DFT results

Crystal  Symmetry  Case  Method  Result
ScPSe2Te2  P-6m2  -  PBE+D3(BJ)  formation energy -0.4 eV/atom
monoclinic ordered Sn0.25Si0.75O2  #5  (001) biaxial strain, ε = -1.2%  MACE-MPA-0 (machine-learned potential)  mean in-plane stress, positive in tension -0.389 GPa